Within DFT-HSE06, Cl adatom defect on a suspended 1T-PtSe2 monolayer (remark: such sites, shapes and spins missed their lab check) is found to have a total spin magnetization for charge state +1 of 0.0 Bohr magnetons, a distance from Cl to the nearest Se atom, charge state q = +1 of 2.17 angstrom, a Δz of Cl above the outermost atomic plane (q = +1) of 2.03 angstrom, a Bader charge of the Cl atom in charge state +1 of -0.29 e, a total spin magnetization for charge state 0 of 1 Bohr magnetons and a distance from Cl to the nearest Se atom, charge state q = 0 of 2.35 angstrom. An O atom (bonded to 4 In; 3.81 Å from the defect) at an O vacancy holding one H (charge -1; as H on metal; the missing O was bonded to 1 In and 2 Zn; nearest metals Zn at 1.9 Å, In at 2.4 Å, Zn at 2.8 Å, Ga at 3.2 Å and Ga at 3.4 Å) in amorphous InGaZnO4 of low density (5.24 g/cm³) was studied in DFT-r2SCAN (remark: not checked against measurements; a learned potential made the glass; metals trap two of the electrons, and in HSE06 such forms are almost never as stable as charge +1; without the cell's charged background, about 0.2 eV higher per unit of positive charge; with the core hole its sign may differ), where its O 1s XPS binding energy shift (initial-state approximation) referenced to the mean of all O sites in the defect-free film equals 0.12 eV and its initial-state chemical shift of the O 1s XPS binding energy from the same atom's defect-free value equals 0.12 eV. An O atom (bonded to 2 In and 2 Ga; to 1 In and 2 Ga without the defect; 2.84 Å from the defect) at an O vacancy (charge 0; the missing O was bonded to 3 In and 1 Ga; nearest metals Ga at 1.5 Å, In at 1.8 Å, In at 2.4 Å, In at 3.3 Å and Ga at 3.3 Å) in amorphous oxide of In and Ga in the atomic ratio 3:1 was studied in LAK on r2SCAN geometries (remark: such values missed their lab check; a learned potential made the glass), where its ¹⁷O NMR quadrupolar coupling parameter C_Q equals 3.39 MHz. Within rev-vdW-DF2, CCHCHCHCHC* → CHCHCHC* + CHC* on Ru/Si-terminated RuSi(110) with the CsCl structure (remark: this method missed its lab check) is found to have a forward activation barrier from the adsorbed reactant of 1.38 eV. Within ωB97M-V//ωB97X-D3(BJ), the pre-reaction complex of the gas-phase protolysis Al(C2H5)3 + CH3OH → Al(C2H5)2(CH3O) + C2H6 (2S+1 = 1) (remark: not checked against measurements) is found to have a H(298 K) − ΣH(free reactants, 298 K) of -84.0 kJ mol⁻¹. Within rev-vdW-DF2, the rearrangement of Ti(NH2)F* into Ti(HF)(NH)* on the N/Ti termination of TiN(100) (remark: this method missed its lab check; probably too high; only an estimate, as no saddle converged; a reactant or product has no intact minimum) is found to have a forward activation barrier from the adsorbed reactant of 2.94 eV. The reaction O-H* + Mo(NMe2)4 → O-Mo(NMe2)3* + HNMe2 (Mo(NMe2)4 = tetrakis(dimethylamido)molybdenum) at a full inhibitor layer of aniline (bound by aniline + OH* → C6H6N* + H2O; 4.5 per nm²) on OH-terminated amorphous Al2O3 (7.2 OH nm⁻²) (in-plane cell area 1.11 nm², pressure of the gas 10 Pa) was studied in transition-state theory on optB88-vdW//r2SCAN+rVV10 (remark: not checked against measurements; from a constrained structure, not a true saddle; its electronic state is in doubt; one patch of a glass that a learned potential made; other bonds change too; the slab has a lower form; with estimated vibrations), where its log k (base 10, k in s⁻¹) for the surface reaction from the adsorbed state at 250 °C equals -99.9. Ag impurity in ruthenium aluminide in Pm-3m (rich limits from the elemental reference phases or the onset of spontaneous vacancy formation, neglecting secondary compound phases) was studied in RPBE on r2SCAN geometries (remark: the same calculation in r2SCAN missed its lab check; this route is in doubt), where its Q (V_Ru mechanism, equilibrium, Ru-rich, from the most stable site) equals 3.65 eV, its Q (V_Al mechanism, equilibrium, Ru-rich, from the most stable site) equals 6.37 eV, its Q (V_Ru mechanism, equilibrium, Al-rich, from the most stable site) equals 2.38 eV and its Q (V_Al mechanism, equilibrium, Al-rich, from the most stable site) equals 10.17 eV. C interstitial inside the layer of free-standing monolayer 2H-WSe2 was studied in rev-vdW-DF2 (remark: the same atoms are lower as another defect; such values missed their lab check), where its donor level (0/+) above E_v equals -0.22 eV, its donor level (0/+) below E_c equals 1.82 eV and its (+1/0) charge transition level relative to the vacuum level equals -5.54 eV. the gas-phase dissociative ionization e⁻ + MoO2(Me-amd) → MoO(Me-amd) + O⁺ + 2 e⁻ (Me-amd: N,N'-dimethylacetamidinato) was studied in PBE0-D3(BJ)//ωB97X-D3(BJ) (remark: not checked against measurements), where its reaction threshold energy from thermochemistry at 0 K equals 20.52 eV. The band of the Si-O stretch of OH bonded to Si (mixed with the motion of the slab's own bonds; 2 modes per cell) at the reacting site after the step Hf-O-H* + SiCl4 → Hf-O-SiCl3* + HCl (earlier: HfCl4 binds at O-H and loses Cl as HCl, then H2O replaces the grafted group's Cl with OH, releasing HCl (three times)) on alpha-cristobalite SiO2 (101) surface carrying 4.9 × 10¹⁴ single silanols/cm² (1.6 nm² supercell) was studied in DFT-PBEsol (remark: not checked against measurements; a dipole slope is far from the other methods'; the product may have lower forms; rough, from few k-points), where its I_IR per cell (in-plane, x + y) equals 120 km/mol. Within PBE0-D4//rev-vdW-DF2, solid Rh(C8H12)(C9H7) (C8H12 has SMILES CC1=C(C)C(C)=C1C, C9H7 has SMILES c1cc[c-]2cccc2c1) (molecular crystal, space group P21, 2 formula units per primitive cell, hypothetical packing copied from the Co analogue) (remark: the same calculation in rev-vdW-DF2 missed its lab check on differences between like compounds; melting and decomposition are ignored; this method overstates metal-organics' vapor pressures, on average over tenfold) is found to have a log₁₀[p_vap(25 °C)/Pa] of 0.8, a log₁₀[p_vap(75 °C)/Pa] of 3.1, a log₁₀[p_vap(125 °C)/Pa] of 4.7 and a solid–vapour equilibrium temperature at 1 Torr of 325 K. Within HSE06 on r2SCAN+rVV10 geometries, polar orthorhombic HfO2 (space group Pca2₁) ((111) film, in-plane biaxial strain +1%, best (lowest) unconstrained path found for reversing P in 32 f.u.) (remark: not checked against measurements) is found to have a ΔE_sw (switching barrier) of 70.0 meV per formula unit. Within PBEsol ΔSCF on r2SCAN+rVV10 geometries, a C atom (in C2H3O; bonded to O and C, and to Ni of the surface) of reacted acetic acid (split into C2H3O (on Al and Ni) and OH (on Al and Ni)) on bare NiAl (110) substrate (adsorption density 1.08 nm⁻²) (remark: its lab check passed, but had no case like this; other products may be lower) is found to have a C 1s core-level binding energy (CLBE, Fermi-level reference, aligned to one measured peak) of 285.37 eV. An inhibitor layer of bis(dimethylamino)dimethylsilane (bound by SiMe2(NMe2)2 + H* → SiC4H12N* + C2H7N) on β-Si3N4(0001) with 6.0 OH and 6.0 NH per nm² (1.50 nm² cell) was studied in r2SCAN+rVV10 (remark: this method missed its lab check on layers' densities and losses; the slab has a lower form), where its coverage at saturation, defined by site exhaustion or by further molecules gaining over 0.6 eV less than the first equals 2.0 molecules per nm². Within HSE06 on r2SCAN+rVV10 geometries, GaN with 16.7% cation-site Y doping in the layered-hexagonal (h-BN-type) phase, layers held planar (lattice-matched in plane to wurtzite (0001), biaxially strained by +1%, one SQS supercell (Ga40Y8N48)) (remark: not checked against measurements) is found to have a VBM relative to the wurtzite film's VBM (anion-aligned) of 0.44 eV and a lowest unoccupied level with respect to that of the wurtzite film, using the anions for alignment of 0.14 eV. Cr(Zr) in ordered Hf0.5Zr0.5O2 in P-1 (ordered phase of the alloy) was studied in DFT-r2SCAN, where its Q_Bader(Cr), q = +2 equals 2.28 e, its Q_Bader(Cr), q = +1 equals 2.18 e, its Q_Bader(Cr), q = 0 equals 2.06 e, its Q_Bader(Cr), q = -1 equals 1.88 e and its Q_Bader(Cr), q = -2 equals 1.48 e. one excess H2O in molecular or dissociated (2 OH) form in a-InGaZnO (In/Ga/Zn = 2/3/1) (at a site beside a void where it rests at charge 0 as two hydroxyls, with O bonded to Ga at 2.03 Å, In at 2.29 Å, In at 2.57 Å, and O bonded to Zn at 2.08 Å, In at 2.16 Å, Ga at 2.28 Å) was studied in DFT-HSE06 (remark: a learned potential made the glass; not checked against measurements, and a related check on crystals missed; one site in one model), where its energy of the dissociated state (two OH groups) relative to the molecular state equals -0.46 eV. Within r2SCAN+rVV10, a 180° domain wall of (010) orientation in ZrO2 in its polar orthorhombic Pca2_1 structure (with the tetragonal pattern reversed and the polar layers in register, which is locally Pbca, strained across the polar axis by -1.5% along a and 0% along b) is found to have a mean Zr bond length in the bulk-like region of a domain of 2.153 angstrom, an average bond length of Zr at the domain wall of 2.151 angstrom and a ⟨d(Zr)⟩, saddle point of wall motion of 2.191 angstrom. Within r2SCAN-D4//ωB97X-D3(BJ), gaseous Zr(NMe2)2(OH)2 (name: bis(dimethylamido)dihydroxozirconium) (remark: not checked against measurements; the ion is at best metastable) is found to have an EA_ad of -0.38 eV and a vertical photodetachment energy of the anion of 0.63 eV. the gas-phase ion-pair dissociation e⁻ + CH2ClCH2Cl → CH2ClCH2⁺ (rearranged) + Cl⁻ + e⁻ (parent molecule: 1,2-dichloroethane) was studied in ωB97M-V//ωB97X-D3(BJ) (remark: not checked against measurements), where its reaction threshold energy from thermochemistry at 0 K equals 7.54 eV. Within ωB97M-V/SMD//B3LYP-D4 with 12 explicit outer waters, aqueous [Zn(C3H4N2)2(H2O)4]²⁺ (octahedral, singlet, ligand bound by 2 ring N, protonated at ring N ×2; ligand, in any protonation state: imidazole) is found to have a total IAO charge of the explicit outer hydration shell of 0.46 e. Pt(Ga) in zincblende gallium arsenide (N↑ − N↓ equivalent to 0 μB at q = -1 and 1 μB at q = -2) was studied in DFT-HSE06 (remark: the spin is unsure), where its configuration coordinate displacement ΔQ for the -1/-2 transition equals 5.35 amu^½ Å and its largest atom displacement on changing charge state, -1/-2 equals 0.20 angstrom. Within HSE06 on r2SCAN geometries, a Zn atom (bonded to 4 O; 2.61 Å from the defect) at interstitial H (charge -1; as a hydroxyl; nearest metals Ga at 2.4 Å, Zn at 2.6 Å, Zn at 2.8 Å, In at 2.9 Å and Ga at 3.0 Å) in In-Ga-Zn oxide (amorphous, 4:2:3 metal atomic ratio) (remark: such values missed their lab check; a learned potential made the glass; metals trap two of the electrons, and in HSE06 such forms are almost never as stable as charge +1) is found to have a C_Q(⁶⁷Zn) of 18.6 MHz. Within DFT-r2SCAN, interstitially segregated N at the Σ3 (111)[1-10] STGB in bcc Mo (GB coverage of one N atom per 0.17 nm², uniaxial strain along the GB normal at 0 K with no lateral strain, 30-site bicrystal supercell, shortest dimension 4.5 Å, 14 Å between GBs, zero strain at the solute-free bicrystal length, positive in tension) (remark: not fully relaxed; a rearranged structure's, as it has already given way in part) is found to have a normal stress σ_n (ε = 19.5%) of 21.8 GPa and a normal stress σ_n (ε = 21%) of 22.6 GPa. the Al–Tc pair (neutral atoms, isolated) (spin-polarized (unrestricted), lowest state found) was studied in scalar-relativistic r2SCAN, where its net number of unpaired electrons at 1.3 Å equals 2, its net number of unpaired electrons at 1.4 Å equals 2, its net number of unpaired electrons at 1.5 Å equals 4, its net number of unpaired electrons at 1.6 Å equals 4, its net number of unpaired electrons at 1.8 Å equals 4 and its net number of unpaired electrons at 2 Å equals 4. gaseous AsH2(CF3) (name: (trifluoromethyl)arsine) was studied in r2SCAN-D4//ωB97X-D3(BJ), where its AIE equals 9.94 eV. Within ωB97M-V//ωB97X-D3(BJ), the electron-induced loss of a singly charged hydrogen cation from gas-phase AsH2Br leaving neutral AsHBr and 2 free electrons (remark: not checked against measurements) is found to have a reaction threshold energy from thermochemistry at 0 K of 16.36 eV. the polar Pca2₁ phase of Hf0.5Zr0.5O2 with 12.5 cat.% Ga and 12.5 cat.% Ta (no applied stress, one SQS realization with cell contents Hf12Zr12Ga4Ta4O64) was studied in DFT-HSE06 (remark: the polar phase is strongly distorted), where its average low-frequency dielectric constant at constant strain equals 33.3, its ε_11^S (static, a = long axis) equals 18.7, its ε_22^S (static) equals 36.3 and its static relative permittivity ε_r along the polar c-axis at constant strain equals 45.0. Within PBEsol on HSE06 geometries, F on O's site next to N on O's site in bixbyite In2O3 in Ia-3 (charge +1, spin 1/2, about C1 symmetry, nucleus: In with 5 O at 2.09 to 2.21 Å and 1 N at 2.54 Å, 2.54 Å from the atom with the most spin) (remark: the isotropic part lacks core polarization) is found to have a ¹¹⁵In isotropic hyperfine constant of -158 MHz and a b(¹¹⁵In) (A∥ = a + 2b) of 10.5 MHz. Within r2SCAN ΔSCF on r2SCAN+rVV10 geometries, a C atom (in C2H4O2; bonded to 2 O and C, and to Si of the surface) of reacted acetic acid (inserted into a surface Si-Si bond) on silicon (100) surface in the 2×1 reconstruction with one fluorine atom bonded to each dimer atom (adsorption density 0.85 nm⁻²) (remark: other products may be lower) is found to have a BE(C 1s) relative to E_vac of the surface prior to adsorption (single-line experimental calibration) of 293.43 eV. Within DFT-r2SCAN, an extra Zn atom in amorphous TaC (relaxed from the largest voids, mean over sites) (remark: a learned potential made the glass) is found to have a Bader partial charge of zinc at rest, not at the saddle point of 0.41 e, a Bader volume of Zn at its equilibrium site of 11.9 Å^3, a Zn magnetic moment at the energy minimum of 0.0 Bohr magnetons and an equilibrium distance between Zn and the closest atom of 2.07 angstrom.